Calculated properties

According to r2SCAN, Al₄Cu₂Rh (Cmmm, No. 65) has a cell volume per atom of 14.2 Å³ per atom.
According to r2SCAN, Al₂Ga₄Zn₅ (C2/m, No. 12) has a cell volume per atom of 16.4 Å³ per atom.
According to r2SCAN, CsSn₂As₃O₁₂ (R-3c, No. 167) has an average net Bader charge per Cs atom of 0.91 e, an average net Bader charge per Sn atom of 2.75 e, an average net Bader charge per As atom of 2.92 e and an average net Bader charge per O atom of -1.26 e.
At the r2SCAN level, AgTlNa₂F₆ (R3, No. 146) shows a basal-plane hole effective mass of 24 mₑ and a mh* (∥ c) of 8.3 mₑ.
According to r2SCAN, Ga₂Ru₂Y₂C (C2/m, No. 12) has an E_form of -0.66 eV atom⁻¹.
At the HSE06 level, PdBaTe (P6₃/mmc, No. 194) shows a theoretical band-gap energy of 0.65 eV.
According to r²SCAN+rVV10, the 193Ir Mössbauer spectrum of IrI2Cl (C2/m) has an isomer shift at Ir nuclei with respect to a metallic Ir absorber of -1.56 mm/s.
At the r²SCAN+rVV10 level, PdLiRbCl₆ (P312, No. 149) shows an effective mass of electrons in the (001) plane of 9.0 mₑ and an effective electron mass in the c direction of 10 mₑ.
According to r²SCAN+U, NpFeSrO₅ (C2/c, No. 15) has a theoretical minimum direct energy gap of 1.08 eV and a theoretical Eg (with SOC) of 0.60 eV.
According to r2SCAN, Zn₁₃Yb (Fm-3c, No. 226) has an ytterbium 5d occupation number per atom of 2.8, a centroid of the occupied Yb 5d PDOS (EF = 0) of -3.31 eV, an ytterbium 4f occupation number per atom of 13.8, a centroid of the occupied Yb 4f PDOS (EF = 0) of -0.37 eV, a zinc 3d occupation number per atom of 10 and a centroid of the occupied Zn 3d PDOS (EF = 0) of -8.14 eV.
According to r2SCAN, TlGeIrO₆ (P-31c, No. 163) has an E_form of -1.11 eV atom⁻¹.
At the r2SCAN level, IrMg₃Ba (Pm-3m, No. 221) shows an average QTAIM atomic volume of Ba of 32.3 Å³, an average QTAIM atomic volume of Mg of 11.4 Å³ and an average QTAIM atomic volume of Ir of 68.5 Å³.